Calculated properties

Task: estimate the HSE06 result for RaAs3 (C2/m).
Answer: calculated smallest direct gap 0.33 eV, calculated band gap with SOC 0.16 eV and calculated smallest direct gap including spin–orbit coupling (SOC) 0.33 eV

Task: estimate the r²SCAN+rVV10 result for C23H15NO (P-1).
Answer: calculated smallest direct gap 1.45 eV

Task: estimate the r²SCAN+rVV10 result for FrNaHgSe2 (Cmme).
Answer: calculated smallest direct gap 2.36 eV, calculated band gap with SOC 2.19 eV and calculated smallest direct gap including spin–orbit coupling (SOC) 2.31 eV

Q: What does HSE06 give for BaLaCuSe3 (Pnma)?
A: The calculated smallest direct gap is 1.66 eV and the calculated band gap with SOC is 1.63 eV.

Q: What does HSE06 give for TlDySe2 (R-3m) (remark: 4f levels left out)?
A: The calculated smallest direct gap is 2.53 eV, the calculated band gap with SOC is 1.61 eV and the calculated smallest direct gap including spin–orbit coupling (SOC) is 2.36 eV.

Q: What does r²SCAN+U give for MnF3 (P21/c)?
A: The calculated smallest direct gap is 1.04 eV.

Task: estimate the HSE06 result for AlCrWO6 (P-31c).
Answer: calculated smallest direct gap 3.56 eV and calculated band gap with SOC 3.41 eV

Q: What does HSE06 give for Rb3As5O9 (P31m)?
A: The calculated smallest direct gap is 4.39 eV and the calculated band gap with SOC is 4.35 eV.